substitutional Al replacing Hf at the monoclinic HfO2 (101) twin boundary, q = -1, 1 solute atom per 0.82 nm² by PBEsol (remark: not checked against measurements; no finite-size charge correction) → solute segregation energy to the energetically preferred site from a substitutional site in bulk HfO2 (negative if bound) -0.55 eV